HSE06 gives Mn2FeNi (space group Pmm2) an atomic volume of 10.0 A^3/atom. LDA gives AgSrIBr$_{5}$ (space group #1) an atomic volume of 31.2 A^3/atom. HSE06 gives InSc$_{2}$N$_{3}$ (space group #12) an atomic volume of 11.7 A^3/atom. PBEsol gives In$_{2}$CuTi$_{2}$Zr (space group #139) an atomic volume of 17.8 A^3/atom. MACE-MPA-0 (machine-learned potential) gives AlAuV (space group #63) an atomic volume of 15.2 A^3/atom. rSCAN gives GaZn$_{2}$ (space group #164) an atomic volume of 15.4 A^3/atom. PET-OMAD-S (machine-learned potential) gives ZnMgTe$_{2}$ (space group #122) (+1% (110) biaxial strain) an atomic volume of 31.0 A^3/atom. r²SCAN predicts that Hg$_{2}$Mg$_{2}$S$_{3}$Se (space group #160) has an atomic volume of 25.1 A^3/atom. GFN1-xTB (tight binding) predicts that SnSiGe$_{2}$ (space group #25) (-2.4% axial strain in the [100] direction) has an atomic volume of 25.3 A^3/atom. r2SCAN+SOC predicts that Al$_{2}$InNAs$_{2}$ (space group #44) (-2.25% (100) biaxial strain) has an atomic volume of 19.1 A^3/atom. PBEsol gives CdLiRbTe$_{2}$ (space group #119) an atomic volume of 31.3 A^3/atom. r²SCAN predicts that TlLiNa$_{2}$I$_{4}$ (space group #65) (-0.5% (010) biaxial strain) has an atomic volume of 34.4 A^3/atom. SevenNet-l3i5 (machine-learned potential) gives Al$_{9}$Y$_{2}$La (space group #166) an atomic volume of 20.3 A^3/atom. PBEsol+D3(BJ) predicts that SrCsCO$_{3}$F (space group #187) (-0.75% (11$\bar{2}$0) biaxial strain) has an atomic volume of 16.6 A^3/atom. PBEsol gives Al$_{3}$Ru$_{4}$Zr (space group #123) an atomic volume of 14.1 A^3/atom. HISS+SOC gives GaHg$_{2}$CuSe$_{4}$ (space group #121) an atomic volume of 25.0 A^3/atom.